DFT results

Within DFT (LDA), a substitutional calcium impurity at the zirconium site in ZrGeO4 (I4_1/a) (1 in 4) is found to have a net spin moment of the cell of 2 μB and a largest spin moment on one atom of 0.232 μB.
Within DFT-PBEsol, a substitutional silicon impurity at the nitrogen site (site 2 of 3) in Ca3N2 (C2/m) (1 in 12) is found to have a net spin moment of the cell of 1 μB and a largest spin moment on one atom of 0.328 μB.
A substitutional antimony impurity at the cadmium site (site 2 of 6) in Cd3ZnS3Te (P1) (1 in 12) was studied in r²SCAN+rVV10, where its net spin moment of the cell equals 1 μB and its largest spin moment on one atom equals 0.313 μB.
Within DFT-r2SCAN, a substitutional manganese impurity at the magnesium site in trirutile-type MgTa2O6 (1 in 4) is found to have a net spin moment of the cell of 5 μB.
A substitutional germanium impurity at the phosphorus site in ε-VPO5 (Cc) (1 in 4) was studied in DFT-PBEsol, where its net spin moment of the cell equals 1 μB and its largest spin moment on one atom equals 0.092 μB.
Within DFT-r2SCAN, a substitutional nitrogen impurity at the sulfur site (site 3 of 5) in Rb4In2S5 (P-1) (10% N) is found to have a net spin moment of the cell of 1 μB and a largest spin moment on one atom of 0.782 μB.
A neutral missing thallium atom in LiTl2SbCl6 (C2/m) (30-atom cell) was studied in r²SCAN+rVV10, where its net spin moment of the cell equals 1 μB and its largest spin moment on one atom equals 0.212 μB.
A substitutional ruthenium impurity at the aluminum site in rhombohedral LaAlO3 (12.5% Ru) was studied in DFT-PBEsol, where its net spin moment of the cell equals 1 μB and its largest spin moment on one atom equals 0.609 μB.
Within DFT-r2SCAN, a substitutional scandium impurity at the hafnium site in HfTaMn2 (P4/mmm) (1 in 8) (remark: doubtful) is found to have a net spin moment of the cell of 5.162 μB.
Within DFT-r2SCAN, a neutral missing silicon atom (site 1 of 2) in In2SiO5 (P-1) (32-atom cell) is found to have a net spin moment of the cell of 4 μB and a largest spin moment on one atom of 0.950 μB.
Mn substituting for Sb in Ag2SnSbTe4 (P2/m) (1 in 4) was studied in HSE03, where its net spin moment of the cell equals 4.396 μB and its largest spin moment on one atom equals 4.631 μB.
Within MS0, a substitutional calcium impurity at the potassium site in K2Li2ThS4 (C2/m) (1 in 8) (remark: doubtful: the moment doesn't fit the electron count, so bands are partly filled on this k-mesh) is found to have a net spin moment of the cell of 0.775 μB and a largest spin moment on one atom of 0.185 μB.
A neutral I interstitial in CsCaI3 (R-3c) (30-atom cell) was studied in r²SCAN+rVV10, where its net spin moment of the cell equals 1 μB.
Ni substituting for Co in MgZrIrCo (F-43m) (1 in 8) was studied in DFT-r2SCAN (remark: doubtful), where its net spin moment of the cell equals 2.47 μB.
Within r²SCAN+D4, neutral interstitial phosphorus in In7GaP4As4 (Pmm2) (32-atom cell) is found to have a net spin moment of the cell of 1 μB and a largest spin moment on one atom of 0.181 μB.
Within r²SCAN+D3(BJ), a substitutional tellurium impurity at the bromine site (site 1 of 2) in Na2AgSbBr6 (R3) (1 in 24) is found to have a net spin moment of the cell of 1 μB and a largest spin moment on one atom of 0.429 μB.